Simulation summary

Compound  Space group  Case  Functional  Result
tetragonal tricopper silicide  I4/mmm, No. 139  -  r2SCAN  Fermi-level density of states 0.23 per eV per atom
tetragonal Cr$_{2}$Pd$_{9}$In  P4/mmm, No. 123  -  r2SCAN  maximum sphere-projected spin moment 3.40 μ_B
monoclinic Pd$_{7}$In$_{5}$  C2/m, No. 12  -  r2SCAN  formation energy -0.49 eV atom⁻¹
tetragonal Mg$_{2}$Pd$_{2}$Sn  P4/mbm, No. 127  -  r2SCAN  Fermi-level density of states 0.31 per eV per atom
orthorhombic TlBi$_{3}$O$_{4}$I$_{2}$  Amm2, No. 38  -  r2SCAN  E_above_hull 34 meV per atom; atomization energy per atom 3.39 eV atom⁻¹; density 8.18 g/cm³; energy of formation including the spin-orbit interaction -0.959 eV atom⁻¹
cubic CoSbTe  P2$_{1}$3, No. 198  121Sb nuclear gamma resonance (NGR) spectrum  r2SCAN  isomer shift at Sb nuclei (InSb standard) -0.78 mm/s; Sb quadrupole coupling constant -13.40 mm/s; main component V$_{zz}$ of the EFG tensor at Sb 30.6 ×10²¹ V/m²; (V$_{xx}$ − V$_{yy}$)/V$_{zz}$ at the Sb site 0.00
tetragonal SrNiPdGe$_{2}$  I-4m2, No. 119  -  r2SCAN  ρλ product along the least favorable axis 13.6 ×10⁻¹⁶ Ω m²
tetragonal Ca$_{2}$Pd$_{5}$P$_{2}$  P4/mmm, No. 123  -  r2SCAN  shear modulus G 49.8 GPa; modulus of elasticity 131 GPa; negative ratio of transverse to axial strain 0.32; density 7.46 g/cm³; inverse volume compressibility 119 GPa; universal elastic anisotropy (A$_{U}$) 0.22
trigonal LaFeTeO$_{6}$  P-31c, No. 163  -  r²SCAN+U  band-gap shift per unit pressure 1.6 meV/GPa; calculated band gap volume deformation potential -0.22 eV; calculated volume deformation potential of the minimum direct band gap -0.23 eV; fractional change in magnetic moment per fractional change in volume 0.02; inverse volume compressibility 137 GPa
tetragonal WNi$_{9}$Al$_{2}$  P4/mmm, No. 123  -  r2SCAN  unscreened Drude ħω_p 2.28 eV; minimum Drude plasma frequency over polarization directions 1.56 eV; energy of the lowest-lying plasmon 18.40 eV; −ε$_{1}$/ε$_{2}$ at 633 nm 0.17; total solar absorptance of an opaque surface 35 %; T$_{lum}$ (film thickness 10 nm) 15 %
tetragonal Ti$_{4}$SiB  P4/mcc, No. 124  -  r2SCAN  Re ε$_{r}$ at 633 nm wavelength 5.6; imaginary permittivity ε″ at 633 nm 18
monoclinic Ba$_{2}$Mg$_{6}$Al  C2/m, No. 12  -  r2SCAN  optical reflectivity R at 450 nm 64 %; optical reflectivity R at 550 nm 65 %; optical reflectivity R at 633 nm 65 %; optical reflectivity R at 650 nm 65 %
triclinic Pr(NO$_{3}$)$_{3}$·6H$_{2}$O  P-1, No. 2  -  r²SCAN+rVV10  average Bader charge of N 0.89 e; average Bader charge of H 0.64 e; average Bader charge of Pr 2.37 e; average Bader charge of O -0.85 e
rhombohedral ZnThN$_{2}$  R-3m, No. 166  -  HSE06  calculated bandgap 3.09 eV
monoclinic GdB$_{12}$H$_{12}$  Cc, No. 9  -  r2SCAN  formation energy -0.28 eV atom⁻¹
La3SbN2  Pmmn  -  r2SCAN  hole effective mass along the a axis 0.14 m0; m*$_{h}$,∥c 0.46 m0; effective hole mass parallel to b 1.9 m0